DFT results

At the optB86b-vdW on r2SCAN geometries level, a Li(Ta) center in Ta₅N₆ (space group P6₃/mcm, #193) (the lowest of the inequivalent sites) (remark: not checked against measurements) shows a solution energy (against bulk Li and bulk Ta) of -1.25 eV. At the r2SCAN on HSE06 geometries level, the (P(Si) + V(Si)) complex in zircon-type ZrSiO₄ (charge 0, spin 1/2, about Cs symmetry, nucleus: Zr with 8 O at 2.11 to 2.27 Å, 4.83 Å from the atom with the most spin) (remark: the isotropic part is numerically unsure by about 3 MHz; the isotropic part lacks core polarization; in a test radical the isotropic part was over 25% off the all-electron value) shows an isotropic ⁹¹Zr hyperfine coupling a of 0.37 MHz. According to DFT-r2SCAN, an O atom (bonded to 2 In and 1 Ga; 2.92 Å from the defect) at interstitial H (charge -1; as a hydroxyl; nearest metals Ga at 2.4 Å, Ga at 2.5 Å, Ga at 2.5 Å, In at 2.9 Å and Ga at 3.2 Å) in amorphous InGaO_x (In/Ga = 1/2) (remark: such values missed their lab check; a learned potential made the glass; metals trap two of the electrons, and in HSE06 such forms are almost never as stable as charge +1) has a quadrupole coupling C_Q of ¹⁷O of -4.56 MHz and a field-gradient asymmetry η of 0.86. At the TASK level, an O vacancy near the interface of SiO₂ on Si₀.₇₅Ge₀.₂₅(110) at the in-plane lattice constant of Si (2.4 Å into the amorphous SiO2 from interface 1, at a site bonded to 2 Si) (remark: one site in one model; one charge is only metastable; not converged with the cell's size; the same calculation in HSE06 missed its lab check) shows a transition level above valence band of Si0.75Ge0.25 (+2/+1) of -0.55 eV and a transition level above valence band of Si0.75Ge0.25 (+2/0) of -1.91 eV. At the DFT-PBEsol level, a cluster of 3 Re atoms on the clean β-Mo₂N(001) surface (remark: the same calculation in r2SCAN+rVV10 missed its lab check; reactions weren't searched for, so a lower one may exist) shows an energy of a form that breaks surface bonds, relative to the lowest intact form of -1.72 eV. According to HSE06 on r2SCAN geometries, interstitial Si at the Si core of the 90° Shockley partial in SiC (space group F4̄3m, #216) (Burgers vector 1/6⟨112⟩, line along ⟨110⟩, glide plane (111), core structure: glide set, with the double-period reconstruction, one defect per 12.3 Å of line) (remark: not checked against measurements; an electronic state is unsure) has a most stable charge state (at the core, Fermi level at mid-gap) of 2 e, a most stable charge state (in the bulk, Fermi level at mid-gap) of 3 e, a transition level above the bulk valence band (+2/0, at the core) of 1.66 eV, a transition level above the bulk valence band (+3/+2, in the bulk) of 1.75 eV and a transition level above the bulk valence band (+2/0, in the bulk) of 1.85 eV. According to DD-RSH-CAM, an Au(Ti) center in rhombohedral BaTiO₃ (space group R3m, #160) (remark: spin-orbit coupling matters here, and is left out; less sure for a partly filled d or f shell) has a transition level above valence band (+1/-1) of 1.96 eV, a transition level below conduction band (+1/-1) of 3.23 eV, a transition level above valence band (-1/-2) of 2.50 eV, a transition level below conduction band (-1/-2) of 2.70 eV, a transition level above valence band (-2/-3) of 3.14 eV and a transition level below conduction band (-2/-3) of 2.05 eV. According to r2SCAN+rVV10 on rev-vdW-DF2 geometries, an ordered monolayer of the phosphonic acid C11H25O4P (R-PO(OH)2 → RPO3H* + ½ H2, R = 11-hydroxyundecyl) on clean RuAl(110) surface (3.19 molecules per nm², 2 per cell) (remark: not checked against measurements; r2SCAN+rVV10's magnetism here may be an artefact) has a reaction energy per molecule (from the uncoated surface and the gas, negative if favourable) of -3.01 eV and a work function of the uncoated surface of 4.82 eV. According to r2SCAN on HSE06 geometries, the (Al(Zr) + Ta(Zr)) complex in baddeleyite (ZrO₂) (charge -1, spin 1/2, about C1 symmetry, nucleus: Al with 6 O at 1.86 to 2.12 Å, part of the defect, 3.77 Å from the atom with the most spin) has a quadrupole coupling eQVzz/h of ²⁷Al of -3.05 MHz and a net spin on the atom (in its Voronoi cell) of 0.000 electrons. At the PBEsol ΔSCF on r2SCAN+rVV10 geometries level, a surface Ti atom (bonded to 5 O, and to N of the adsorbate; 0.6 Å below the adsorbate-free surface's top heavy atom) beside intact adsorbed SiMe3(NMe2) on bare anatase TiO2(101) (coverage 0.86 per nm²) (remark: its lab check passed, but had no case like this; less sure, as electrons probably drifted into a level that the hole pulls down; less sure for a transition metal in a compound) shows a core-level Ti 2p3/2 binding-energy shift (relative to the substrate's own line) of -0.05 eV. At the r2SCAN-D4//ωB97X-D3(BJ) level, Cl atom loss from gaseous LaCl₂(NiPr₂) to form LaCl(NiPr₂) (remark: not checked against measurements) shows a bond dissociation energy at 0 K of 5.28 eV. According to HSE06 ΔSCF on r2SCAN geometries, the (C(O) + Nb(Hf)) complex in monoclinic HfO₂ (charge -1, on the O site with 4 Hf at 2.14 to 2.25 Å, atom: Hf with 6 O at 2.05 to 2.27 Å and 1 C at 2.20 Å, 2.2 Å from the defect) (remark: such values missed their lab check, which had only other elements; the frozen core may make Hf's shifts 10 to 20% too large) has a core-level Hf 4f binding-energy shift (relative to the perfect crystal) of -0.88 eV. At the DFT-PBEsol level, brittle cleavage on a (100) plane containing an interstitial hydrogen layer in Fe (space group Im3̄m, #229) (3.22 H per nm² or 1 per 4 primitive cells of the plane, neutral cell, cut between atomic planes 1.39 Å apart) shows a largest atomic magnetic moment (at a rigid opening of 2.2 Å) of 2.90 μB and a largest atomic magnetic moment (rigidly separated, far apart) of 2.88 μB. At the harmonic transition-state theory on r2SCAN+rVV10//rev-vdW-DF2 level, the elementary step cyclo[CH(CH₃)CH₂N(CH₃)₂SiHO]* → SiHN(CH₂CH(CH₃)(O))(CH₃)₂* on the Ni(111) surface (remark: the same calculation in rev-vdW-DF2 missed its lab check on barriers) shows a log10 of the forward rate constant in s⁻¹ (200 °C) of -0.6, a log10 of the forward rate constant in s⁻¹ (300 °C) of 1.6, a log10 of the forward rate constant in s⁻¹ (400 °C) of 3.2 and a log10 of the backward rate constant in s⁻¹ (300 °C) of 8.0. At the PBEsol on HSE06 geometries level, an O vacancy (charge 0; 2.7 Å into the amorphous HfO2 from the interface; nearest its centre are Hf at 2.1 Å, Hf at 2.1 Å and Hf at 2.1 Å) in a stack of HfO2 on Si(001) (remark: atoms' shifts narrowly missed their lab check; one small model of the interface) shows an initial-state O 1s binding-energy shift caused by the defect (one atom 3.5 Å from the defect's centre) of 0.02 eV, an initial-state Si 2p binding-energy shift caused by the defect (one atom 3.6 Å from the defect's centre) of 0.01 eV and an initial-state O 1s binding-energy shift caused by the defect (one atom 3.8 Å from the defect's centre) of -0.01 eV. According to HSE06 + one-dimensional multiphonon theory, F on O's site in cubic Y2O3 (space group Ia-3) (net spin 0 μB at charge +1 and 1 μB at charge 0) (remark: from an extrapolated curve; such values missed their lab check badly, and real capture can be far faster) has a direct multiphonon capture cross-section at 150 K (electron capture at charge +1) of 1.4e-14 cm².